DFT results

Au4Ba5P5 [R-3m], spin polarization neglected by PBE → formation energy from the elements -0.91 eV/atom
Y4Th3O12 [P-1] by r²SCAN → formation energy from the elements -3.95 eV/atom
CsCl-type HgMg by r²SCAN → formation energy from the elements -0.23 eV/atom; vs measured: formation enthalpy -56.3 kJ/mol for HgMg (298 K, Knudsen effusion mass spectrometry)
double perovskite IrO6Sr2Zn [P21/c] by r²SCAN → formation energy from the elements -2.01 eV/atom
Al9Os8 [I4/mmm] by r²SCAN → formation energy from the elements -0.47 eV/atom
CdMg5S6 [Cm] by r2SCANh → formation energy from the elements -1.54 eV/atom
FeCo3Rh4 [Im-3m] by PBE → formation energy from the elements 0.12 eV/atom
NaSnN [P63mc] by r²SCAN → formation energy from the elements -0.18 eV/atom
Mg2Ru3IrSi2 [P-4m2] by r²SCAN → formation energy from the elements -0.46 eV/atom
AgCr2Te4 [Fd-3m] by PBE → formation energy from the elements -0.20 eV/atom
Ag3F10Li2Ni2 [I4/mmm] by r2SCAN+U → formation energy from the elements -2.00 eV/atom
F3O2Tl7 [Cm] by r2SCAN+rVV10 → formation energy from the elements -1.22 eV/atom
As4ClKO6 [P6/mmm] by PBE → formation energy from the elements -1.33 eV/atom
Cr3AlSi5 [C2] by PBE → formation energy from the elements -0.33 eV/atom
Br2Cl2Fr2Pd [I4/mmm] by r2SCAN+rVV10 → formation energy from the elements -1.49 eV/atom
Bi2O2S [Cmce] by r2SCAN+D4 → formation energy from the elements -1.10 eV/atom
AuCaLiSn [F-43m] by PBE → formation energy from the elements -0.62 eV/atom
V2BeP [Pmn21] by r²SCAN → formation energy from the elements -0.67 eV/atom
AsAuBa2F2 [P63/mmc] by HSE06 → formation energy from the elements -2.48 eV/atom
B4GeHf3 [P-6m2] by PBE → formation energy from the elements -0.88 eV/atom
HfPt2Th [P21/m], spin polarization neglected by r²SCAN → formation energy from the elements -1.24 eV/atom
Co3Fe2O8Ti [R-3m] by r²SCAN → formation energy from the elements -1.83 eV/atom
Cd3I10Sr2 [C2/m] by HSE06+D3 → formation energy from the elements -1.15 eV/atom
Ag2NbO4Rb [I-42m] by HSE06 → formation energy from the elements -1.57 eV/atom
CaNaSb [P-62m] by r²SCAN → formation energy from the elements -0.96 eV/atom
S3SeV4 [Cmcm] by r²SCAN → formation energy from the elements -1.24 eV/atom
RbAc2CuSe4 [Cmcm] by r2SCAN+rVV10 → formation energy from the elements -1.81 eV/atom
AuC2K [P4/mmm] by r²SCAN → formation energy from the elements 0.12 eV/atom
Cl6SrZr [P-31c] by r²SCAN → formation energy from the elements -2.37 eV/atom
FeMgMo2O8 [P1] by r2SCAN+U → formation energy from the elements -2.13 eV/atom
KCuTiSe3 [Cmcm] by PBE → formation energy from the elements -0.97 eV/atom
CaOsSi [P4/nmm] by r²SCAN → formation energy from the elements -0.54 eV/atom